Cs$_{3}$BaZrSbTe$_{3}$ (No. 14) by r²SCAN => density 4.09 g/cm³, energy above competing phases 121 meV/atom, cohesive energy 3.36 eV/atom